Crystal  Symmetry  Case  Theory  Remark  Result
Ga3AlN4  Pmm2  C substituting for N (next to 1 Al and 3 Ga), 1 in 16  DFT (r2SCAN)  -  substitution energy 4.01 eV
Ta5Mo3  I4mm, #107  -  HISS  -  electronic density of states near the Fermi level (within about 0.4 eV) 0.718 states/eV per atom
W2Ga2Al7 (010)  C2/m, #12  8.1 Å thick film  HISS+SOC  -  theoretical bandgap energy 0.00 eV
AsP2S6  P-31m  -  rev-vdW-DF2  -  electronic density of states near the Fermi level (within about 0.4 eV) 0.351 states/eV per atom; polycrystalline shear modulus in the Voigt-Reuss-Hill approximation 19.60 GPa; E_VRH 50.58 GPa; largest normal-mode wavenumber at the simulation cell's Brillouin-zone center 472.4 cm^-1; alloy formation enthalpy from the P-3m1 parent compounds AsS2 and PS2 -13.40 meV per atom; Poisson's ratio (Hill) 0.290
Ag2AlF5  I4mm, #107  -  r2SCAN+rVV10  doubtful: this method may have relaxed the cell to another structure than the given one  volume per atom 13.1 Å³/atom
CsKMgPb  P2_1/m, #11  Li_Mg, substitution level 1/8  DFT (r2SCAN)  -  net spin magnetic moment per cell 1 μ_B
SrIrNiSb2  -  (100) film, about 11 Å thick, orientation given in the ordered crystal's axes, with ruthenium in place of the outermost iridium  DFT (r2SCAN)  -  theoretical bandgap energy 0.00 eV
Ti8CN3  P-4m2, #115  O_N (site 1 of 2), substitution level 1/6  LAK  doubtful: it includes the strain energy of another functional's geometry  substitution energy -1.65 eV
ScTi3  -  (001) film, t_film ≈ 9 Å, surface ∥ parent {0001}_hex, Sn replacing the outermost Sc  DFT-PBEsol  -  theoretical bandgap energy 0.00 eV
YNi2In  R-3m  -  DFT (r2SCAN)  -  volume per atom 17.9 Å³/atom
Ir2CoAl4  R-3m  neutral Ir-on-Al antisite (13-fold site), 28-atom cell  PBEsol+DMFT  -  largest screened d-shell local moment in the paramagnetic phase 0.354 μ_B; maximum instantaneous local moment of a d shell 1.415 μ_B
CaCoSb2  P4/nmm, #129  -  PET-OMat-S (machine-learned potential)  without LO-TO splitting  highest Γ-point phonon frequency 226 cm^-1
CsBaIrH6  F-43m, #216  -  DFT (r2SCAN)  -  theoretical bandgap energy 3.13 eV
W2Co3Cu2Ni  C2  -  DFT (r2SCAN)  -  D_calc 12.71 g/cm3; avg. NN distance r_NN 2.354 Å; unit-cell parameter a 6.127 Å; lattice parameter b 6.812 Å; c 4.597 Å; β (conventional cell) 96.14 degrees
Ca2CdBi2  Cmc2_1, #36  In_Cd, substitution level 1/6  SG4  doubtful: it includes the strain energy of another functional's geometry  substitution energy 0.44 eV
Ba3AlSn2O9  P-3m1, #164  neutral H_i, 30-site supercell, all Δμ = 0 relative to the elemental phases  hybrid DFT (HSE06)  doubtful: it includes the strain energy of another functional's geometry  formation energy -2.54 eV